a-In-Ga-Zn-O (In:Ga:Zn = 1:4:1) containing an H_i defect, 174-atom cell, configuration 5 by r2SCAN + transition-state theory (remark: a learned potential made the glass; the activation energy is too high, to judge by measurements) => activation energy of the defect's diffusivity (charge +1, 100 to 400 °C) 1.36 eV, log10 of the diffusivity's Arrhenius prefactor in cm²/s (charge +1, 100 to 400 °C) -1.0